Calculated properties

- Zr2Si2TeSe [P4mm]: PET-MAD-S 1.6 (machine-learned potential) wavenumber of the lowest-lying optical phonon at the Brillouin zone centre (negative if imaginary) 84.94 cm-1
- Mo2CaO4 [I41/amd]: DFT (r2SCAN) magnetization M 0.00 Bohr magnetons per atom